Calculated properties

compound	symmetry	theory	surface energy γ [J m⁻²]
tetragonal Mo5Si3(101)	I4/mcm	DFT-r2SCAN	2.44